Formula	Space group	System	Functional	Remark	Result
RuAl (ruthenium monoaluminide)	Pm3̄m	randomly distributed substitutional V on Al sites, concentration 6% on the aluminum sublattice, 2.8 per 100 sites overall	r2SCAN on PBEsol geometries	-	density of states at the Fermi level 0.73 states/(eV atom)
alpha-quartz SiO2	P3221	As on Si's site next to Sn on Si's site, in its lowest form at each charge	r2SCAN	not checked against measurements	relaxation volume (charge +1, Fermi level at the valence band top) 7.6 Å³; relaxation volume (charge +1, Fermi level at the conduction band bottom) 22.5 Å³; slope of the formation energy with tensile biaxial strain in the (001) plane (charge +1, Fermi level at the valence band top) -20 meV/%; slope of the formation energy with tensile strain under uniaxial stress along [100] (charge +1, Fermi level at the valence band top, minimum over orientations) -39 meV/%; slope of the formation energy with tensile strain under uniaxial stress along [100] (charge +1, Fermi level at the valence band top, maximum over orientations) 37 meV/%
Si(110) slab with H atoms on the remaining surface sites	-	band of the bend of SiH bonded to Ge and two Si (2 modes per cell) beside the reacting site before the step B2H6(g) → BH3* + BH3(g) (at two bonded surface atoms (bare Ge and bare Ge)), cell covering 1.3 square nanometres	PBEsol	not checked against measurements; rough, from few k-points	infrared intensity (per cell, summed over both in-plane directions) 510 km/mol
AlTi₂C	P6₃/mmc	W_{Al}	RPBE on r2SCAN geometries	not checked against measurements	solution energy (against bulk W and bulk Al) 2.43 eV
Hf0.5Zr0.5O2/SiO2 on Si(001)	-	Hf atom (bonded to 1 H at 1.82 Å and 5 O at 1.95 to 2.69 Å; bonded to the added H; 2.6 Å into the amorphous Hf0.5Zr0.5O2 from the SiO2/Hf0.5Zr0.5O2 interface nearest the channel's lower face) at interstitial H (charge -1; 1.6 Å into the amorphous Hf0.5Zr0.5O2 from the SiO2/Hf0.5Zr0.5O2 interface nearest the channel's lower face) in a stack	PBEsol ΔSCF on HSE06 geometries	atoms' shifts narrowly missed their lab check; one small model of the interface; includes a wider rearrangement of the stack; a final state kept from drawing electrons into an empty level; the frozen core made Hf's shifts 21% too large in test molecules	core-level Hf 4f binding-energy shift (relative to the mean line inside the amorphous Hf0.5Zr0.5O2 without the defect) -0.55 eV; initial-state part of the Hf 4f shift (relative to the mean line inside the amorphous Hf0.5Zr0.5O2 without the defect) -0.61 eV; final-state (screening) part of the Hf 4f shift (relative to the mean line inside the amorphous Hf0.5Zr0.5O2 without the defect) 0.06 eV
hydroxylated m-HfO₂(1̄11) slab with 2.3 singly coordinated and 2.3 bridge-bonded OH groups per nm² of surface	-	C atom (in C9H23HfN3; bonded to 3 H and C; one of 3 alike) of the adsorbed product of the step O-Hf(NEtMe)3* + O → O-Hf(NEtMe)2(NMeCHMe)* + OH (earlier: Hf(NEtMe)4 binds at O-H and loses NEtMe as HNEtMe), adsorption density 0.76 nm⁻²	PBEsol ΔSCF on r2SCAN+rVV10 geometries	not checked against measurements; the product may have lower forms	core-level C 1s binding-energy shift (relative to C bonded to 3 H and C in gaseous Hf(NEtMe)4) -0.39 eV
InGaZnO₄ (indium gallium zinc oxide)	P2/m	Mg_{Zn}–N_{O} pair, ordered-cation model, O site with local environment Ga×2, Zn×2, mean 2.03 Å, N↑ − N↓ equivalent to 1 μB at q = 0 and 0 μB at q = -1	HSE06	the pair isn't bound at some charges; such values missed their lab check	relaxation energy (charge 0, from the geometry of charge -1) 1.17 eV; Huang Rhys factor (charge 0, from the geometry of charge -1) 35; effective phonon energy (charge 0, along the 0/-1 configuration coordinate) 29 meV; relaxation energy (charge -1, from the geometry of charge 0) 1.21 eV; Huang Rhys factor (charge -1, from the geometry of charge 0) 34; effective phonon energy (charge -1, along the 0/-1 configuration coordinate) 31 meV
dissociation of adsorbed SiH₃N(CH₃)₂ into adsorbed N(CH₃)₂ and SiH₃ on the Si-terminated (112) surface of tetragonal MoSi₂ carrying 16.9 Si adatoms per nm²	-	1.24 nm² of surface per periodic cell	rev-vdW-DF2	the layer has a lower arrangement that the search missed; the surface itself rearranges; the layer rearranges into a lower form than its reference	N-Si distance in the transition state (breaking bond) 2.31 Å; magnitude of the transition state's imaginary frequency (rigid slab) 181 cm-1; net Bader charge on the adsorbate in the transition state -0.36 e; zero-point correction to the forward barrier -0.05 eV
oxygen atom adsorbed on the Si/Ti termination of TiSi(210)	-	axes b < c < a, 1.0 O atoms/nm², most stable site	r2SCAN+rVV10 on rescaled rev-vdW-DF2 geometries	the same calculation in rev-vdW-DF2 missed its lab check on pure metals	adsorption energy (O taken from gaseous H2O minus H2, negative if exothermic) -1.68 eV
HfCp(NMe2)3 adsorbed on GaN(0001), with OH on three in four of the top Ga atoms and H2O on the rest	-	coverage 0.95 × 10¹⁴ cm⁻², molecular state	r2SCAN+rVV10	not checked against measurements; the slab has an unscreened polarization field; the surface is metastable, as it has a lower form	adsorption energy (negative if bound) -0.82 eV
the gas-phase ligand exchange InHF2 + SiH4 → InH2F + SiH3F	-	-	transition-state theory with Eckart tunneling on CCSD(T)//ωB97X-D3(BJ)	not checked against measurements; overstated, as the saddle lies below the reactants; its basis overbinds saddles with such heavy atoms, so the barrier is probably too low	log10 of the rate constant in cm³ molecule⁻¹ s⁻¹ (100 °C, high-pressure limit) -13.8; log10 of the rate constant in cm³ molecule⁻¹ s⁻¹ (200 °C, high-pressure limit) -13.6; log10 of the rate constant in cm³ molecule⁻¹ s⁻¹ (300 °C, high-pressure limit) -13.5; log10 of the rate constant in cm³ molecule⁻¹ s⁻¹ (400 °C, high-pressure limit) -13.3
amorphous In-Ga-Zn-O (In:Ga:Zn = 2:1:3)	-	Zn atom (bonded to 4 O; 3.27 Å from the defect) at an O vacancy holding one H (charge -1; as H on metal; the missing O was bonded to 2 In and 2 Zn; nearest metals Zn at 1.8 Å, Zn at 1.9 Å, In at 2.4 Å, In at 3.1 Å and Zn at 3.5 Å)	r2SCAN	not checked against measurements; a learned potential made the glass; the structure isn't a minimum in HSE06; it may ionize in a larger cell; metals trap two of the electrons, and in HSE06 such forms are almost never as stable as charge +1; without the cell's charged background, about 0.2 eV higher per unit of positive charge; with the core hole its sign may differ	initial-state Zn 1s binding-energy shift (relative to its element's mean in the defect-free film) -0.24 eV; initial-state Zn 1s binding-energy shift (relative to the same atom without the defect) -0.17 eV
clean Cu(111) + 9.1 H/nm²	-	recoil ejection of CuH from the surface, CuH incl. shared ligands, outward surface-normal recoil of 5.359 eV (one trajectory), 9 Cu-Cu, 1 Cu-H, 2 H-Cu surface bonds, Cu 0.93 Å below the top atom, 0.66 nm² cell, 0 K, fragment: kicked atoms plus attached ligands, detached ones removed	r2SCAN molecular dynamics	-	force pulling the departing fragment back (at 136.15 fs) 0.81 eV/Å; force pulling the departing fragment back (at 188.49 fs) 0.27 eV/Å
formation of 2 H* from surface-bound H₂ on the (111) facet of Ir with PF₃ already adsorbed at an areal density of 2.9 nm⁻²	-	1.03 nm² of surface per periodic cell	harmonic transition-state theory on RPBE//rev-vdW-DF2	a stray imaginary mode, so a lower structure may lie near; the saddle is mainly another motion than the bond's breaking	log10 of the forward rate constant in s⁻¹ (200 °C) 9.1; log10 of the forward rate constant in s⁻¹ (300 °C) 9.6; log10 of the forward rate constant in s⁻¹ (400 °C) 10.0; log10 of the backward rate constant in s⁻¹ (300 °C, per site at unit coverages) 6.6; log10 of the reaction probability per collision from the gas (300 °C, if the layer doesn't block it) -2.4
HfO₂/SiO₂/strained-Si₀.₅Ge₀.₅(001) stack (Si in-plane lattice parameter)	-	Hf atom (bonded to 8 O at 2.08 to 2.46 Å; 2.1 Å into the amorphous HfO2 from the SiO2/HfO2 interface nearest the channel's upper face) in a stack	r2SCAN ΔSCF on HSE06 geometries	atoms' shifts narrowly missed their lab check; one small model of the interface; the alloy is an ordered stand-in; a final state kept from drawing electrons into an empty level; the frozen core made Hf's shifts 21% too large in test molecules	core-level Hf 4f binding-energy shift (relative to the mean line inside the amorphous HfO2) 0.36 eV
ordered In₀.₅Al₀.₅P	P4̄m2	Na_{In}	DD-RSH-CAM	not converged with the cell's size; a charge may not be stable	transition level above valence band (+1/0) 0.41 eV; transition level below conduction band (+1/0) 1.96 eV
hexagonal lanthanum(III) oxide	-	C_{La}, net magnetization 1 μB (q = 0), 0 μB (q = -1), metastable geometry for q = 0	r2SCAN	it has rearranged away from the named sites; one charge is never the lowest (negative U); other motions may carry the capture; one vibration describes it poorly; such barriers missed their lab check, and real ones can be far lower	Marcus capture barrier (electron capture at charge 0) 0.04 eV
Mo/o-Hf₀.₅Zr₀.₅O₂/Mo stack in short circuit ((001)-oriented Pca2_1 film, (110)-oriented metal)	-	8 cation monolayers, chemically ordered alloy, epitaxially strained bcc Mo, ideal abrupt monodomain, nonpolar reference cubic fluorite, Al substituted for the electrode metal in the plane next to the film at the top interface	PBEsol with a finer k-mesh on r2SCAN+rVV10 geometries	not checked against measurements; an electrode reconstructed	energy difference between the polarities (polarized up minus down) 0.39 J/m²
reaction Ti(N(CH3)2)3(Cp)* → Ti(cyclo[CCHCHCHCH])(N(CH3)2)3* + H* on N/Ti-terminated TiN(100)	-	-	harmonic transition-state theory on r2SCAN+rVV10//rev-vdW-DF2	the same calculation in rev-vdW-DF2 missed its lab check on barriers	log10 of the forward rate constant in s⁻¹ (200 °C) 2.4; log10 of the forward rate constant in s⁻¹ (300 °C) 4.5; log10 of the forward rate constant in s⁻¹ (400 °C) 5.9
cubic boron nitride	-	Cl_{N}, neutral defects, 1 × 10²⁰ cm⁻³, 300 K, RTA	HSE06 (partly with r2SCAN force constants) + T-matrix and Boltzmann transport	the same calculation in r2SCAN missed its lab check; from a small supercell, whose images affect the defect strongly	phonon frequency (below which 50% of the heat is carried) 5.4 THz; phonon mean free path (below which 50% of the heat is carried) 680 nm
the gas-phase silylation MoF5 + SiHCl3 → Mo(SiCl3)F4 + HF	-	-	r2SCAN-D4//ωB97X-D3(BJ) (ωB97X-V for some structures)	not checked against measurements	activation enthalpy at 298 K (from separated reactants, doublet path) 129.2 kJ/mol
TiSi₂O₆ (amorphous)	-	one Ar atom, at one cell's bottleneck, in a ring of 1 Ti, 7 Si and 8 O atoms, centred 1.75 Å from the nearest atom of the undisturbed glass, closest contact Ar to O 2.66 Å	r2SCAN+rVV10	not checked against measurements; a learned potential made the glass	barrier to permeation (highest point of the easiest path through the glass, relative to the free gas) 1.20 eV; barrier to diffusion (highest point of the easiest path through the glass, relative to the lowest site) 1.48 eV; zero-point correction to the barrier to permeation 0.03 eV
gaseous BiF	-	name: bismuth monofluoride	G0W0@ωB97X-D3(BJ)//ωB97X-D3(BJ)	not checked against measurements	binding energy of occupied level 7 (counted from the highest, with levels of like energy grouped) 19.5 eV; binding energy of occupied level 8 (counted from the highest, with levels of like energy grouped) 34.4 eV
gaseous P(NH2)	-	name: amidophosphorus	G0W0@ωB97X-D3(BJ)//ωB97X-D3(BJ)	not checked against measurements; a ground state's spin is unsure	binding energy of occupied level 7 (counted from the highest, with levels of like energy grouped) 17.6 eV; binding energy of occupied level 8 (counted from the highest, with levels of like energy grouped) 18.4 eV; binding energy of occupied level 9 (counted from the highest, with levels of like energy grouped) 19.4 eV; binding energy of occupied level 10 (counted from the highest, with levels of like energy grouped) 27.8 eV
ZnSnO₃ (amorphous)	-	reaction Zn-O + H2 → Zn-H + H-O of one molecule with one Zn-O bond, at one 1.88 Å Zn–O bond chosen for a low-energy product, with the attacked Zn bonded to 4 O and the leaving O bonded to 3 Zn at 97° and 101° to the bond, in the product	r2SCAN+rVV10	a learned potential made the glass; other bonds change too; reducing the cations instead may be far more favourable; the molecule falls apart with no barrier	distance from the attacked Zn to the leaving O 3.32 Å; distance from the attacked Zn to the molecule's attacking H 1.60 Å; distance from the molecule's attacking H to the transferred H 1.43 Å; distance from the leaving O to the transferred H 0.98 Å
polar orthorhombic (Pca21) Hf0.5Zr0.5O2 with Ag on 6.25% of the cation sites and compensating vacancies on 4.69% of the O sites	-	stress-free, one quasi-random Hf15Zr15Ag2O61 cell, single domain, axis 1 the long one and 3 along the polarization as counted from fluorite	LDA	not checked against measurements	elastic constant C11 319 GPa; elastic constant C22 363 GPa; elastic constant C33 374 GPa; elastic constant C23 128 GPa; elastic constant C13 119 GPa; elastic constant C12 140 GPa
baddeleyite (zirconium oxide)	-	Cl_{O}–La_{Zr} pair, charge -1, spin 1/2, on the O site with 3 Zr at a mean 2.09 Å, about C1 symmetry, nucleus: Zr with 6 O at 2.05 to 2.30 Å and 1 Cl at 2.49 Å, with the most spin	PBEsol on HSE06 geometries	not checked against measurements; the sign means little, as η is near 1	quadrupole coupling eQVzz/h of ⁹¹Zr 37.9 MHz
crystalline silicon (Fd-3m) with 3.9×10²⁰ cm⁻³ of lead impurities occupying 0.781% of the lattice sites	-	periodically doped with neutral impurities, r2SCAN cell parameters from before doping, excluding SOC	LAK on r2SCAN geometries	not checked against measurements	shift of the valence band edge on doping (aligned at the host's cores) 0.049 eV; spectral weight kept by the valence band edge 94 %; share of the valence band edge on Pb 4.0 %; shift of the conduction band edge on doping (aligned at the host's cores) -0.003 eV; spectral weight kept by the conduction band edge 98 %; share of the conduction band edge on Pb 1.2 %
bare Mo(110)	-	band of the C-H stretch of CH bonded to two C and two Mo (the lower in wavenumber of 2 such; one mode per cell) at the reacting site after the step aniline → NHPh* + H* (aniline dissociates at a bond to H), 1.1 nm² cell	r2SCAN+rVV10	not checked against measurements; the product may have lower forms	infrared intensity (per cell, field normal to the surface) 0.0 km/mol
4H-carborundum	P6₃mc	As_{Si}–Ti_{Si} pair, 4H polytype, charge 0, spin 1/2, on the hexagonal site of Si and the quasi-cubic site of Si, about Cs symmetry, nucleus: Ti with 4 C at 2.01 to 2.13 Å, part of the defect and with the most spin	DD-PBE0 on HSE06 geometries	transition-metal guests' couplings missed their lab check; the orbital term is left out, and may be large	axial ⁴⁷Ti hyperfine coupling b (A∥ = a + 2b) 11.7 MHz
cubic indium sesquioxide	-	Ga_{In}–V_{In} pair, In sites: CN = 6 to O, d_avg = 2.19 Å, and CN = 6 to O, d_avg = 2.19 Å, M = 3 μB (q = +2), 2 μB (q = +1)	HSE06	the same atoms are lower as another defect	mass-weighted displacement ΔQ between the charge states (+2/+1) 2.92 amu^½ Å; largest displacement of an atom between the charge states (+2/+1) 0.17 Å
SiH₃SiH₂SiH₂* dissociation into SiH₃SiH₂* + SiH₂* on ScSi(010) with a mixed Sc/Si termination (c < a < b)	-	-	harmonic transition-state theory on RPBE//rev-vdW-DF2	an adsorbate has partly split	log10 of the forward rate constant in s⁻¹ (200 °C) 6.4; log10 of the forward rate constant in s⁻¹ (300 °C) 7.5; log10 of the forward rate constant in s⁻¹ (400 °C) 8.4